crystal	symmetry	case	theory	remark	surface energy [J/m2]
(03-1)-oriented CNS2F5 surface	No. 2	-	r2SCAN+rVV10	-	0.12
(001)-oriented MgIn2GeN4 surface	No. 121	-	DFT-r2SCAN	may be polar	2.35
(111)-oriented inverse perovskite Sc3InN surface	-	-	DFT-r2SCAN	-	1.80
Nb3Al2	P4/mbm	(310) surface	DFT-r2SCAN	-	2.37
(0001)-oriented B6As surface	No. 166	-	DFT-r2SCAN	may be polar	2.89
(10-11)-oriented Zr2MnFe3 surface	No. 194	-	DFT-r2SCAN	-	2.31
(110)-oriented NiRh3 surface	No. 139	-	DFT-r2SCAN	-	2.47
(210)-oriented MnP-type FeP surface	No. 62	-	DFT-r2SCAN	-	1.76
(010)-oriented CdGaSbS surface	No. 31	-	r2SCAN+rVV10	-	0.49
(001)-oriented MnZnGe surface	No. 129	-	DFT-r2SCAN	-	0.96
(010)-oriented MgPdAu4 surface	No. 12	-	DFT-r2SCAN	-	1.14
(112)-oriented PtS surface	No. 131	-	DFT-r2SCAN	-	1.13